{"formula": "Cu2SnSiO4", "sg": "P-3m1", "xc": "SevenNet-l3i5 (machine-learned potential)", "average volume per atom [Å³ per atom]": 12.5}